First-principles data

Crystal & Symmetry & Case & Method & Remark & Result \\
\hline
rhombohedral Mo$_2$PtAl$_9$ & R3 & Ga$_{\mathrm{Al}}$ (site 3 of 5), 1/36 substitution & PBEsol+DMFT & - & largest lasting magnetic moment of any d shell in the paramagnetic regime 0.215 μB; largest instantaneous d-shell magnetic moment 1.773 μB \\
Hf$_3$TiS$_4$Se$_4$ & - & 2D form & sX-LDA & doubtful & CBM depth below vacuum 5.5 eV \\
tetragonal LaYSc$_2$Pt$_4$ & P4/mmm & - & vdW-DF2 & doubtful: it includes the strain energy of another functional's geometry & mixing energy relative to YScPt$_2$ and LaScPt$_2$ in the P4/mmm structure 15.55 meV/atom \\
monoclinic In$_7$AlAs$_5$Sb$_3$ & Pm & Te$_{\mathrm{As}}$ (site 1 of 5), 1/10 substitution & PBEsol & doubtful: it includes the strain energy of another functional's geometry & ΔE$_{sub}$ 0.2 eV \\
cubic Fe$_{12}$SiGe$_3$ & Pm$\bar{3}$m & - & MS2 & doubtful: the cells may be in different spin or electronic states, so their differences needn't come from the stated change & magnetic moment 1.3 μB/atom \\
trigonal CsYSnCl$_6$ & P312 & Se$_{\mathrm{Cl}}$, 16.7% Se substitution & LAK & - & total magnetization of the cell 1 μB; largest local spin magnetic moment μ$_{spin}$ 0.348 μB \\
trigonal Au$_7$Cu$_2$ & P$\bar{3}$1m & Pt$_{\mathrm{Au}}$ (next to 6 Au and 6 Cu), 1/21 substitution & HSE06 & doubtful & ΔE$_{sub}$ -0.3 eV \\
tetragonal Cu$_4$As & I4/m & - & LDA & doubtful: it includes the strain energy of another functional's geometry & heat of formation 0.1 eV per atom \\
Li2SrSe2 & P-3m1 & (11-20) surface, 10.7 Å film & HSE06 & - & average nearest-neighbor distance ⟨d$_{NN}$⟩ 2.635 angstrom; z$_{max}$ − z$_{min}$ of the slab's atomic positions 8.556 angstrom; minimum atomic pair distance r$_{min}$ 2.492 angstrom \\
rhombohedral CaRuPd$_2$Ga$_4$ & R$\bar{3}$m & Hf$_{\mathrm{Ca}}$, 1/4 substitution & r²SCAN+SOC & doubtful: it includes the strain energy of another functional's geometry & ΔE$_{sub}$ 1.0 eV \\
orthorhombic MgZnHfO$_4$ & Imma & neutral Zn$_{\mathrm{Hf}}$, 28-site supercell, all Δμ = 0 relative to the elemental phases & MACE-MPA-0 (machine-learned potential) & - & formation energy E$_f$ 8.7 eV \\
Li2BaAsP & Fmm2 & - & r²SCANh & - & V/N 21 Å3/atom \\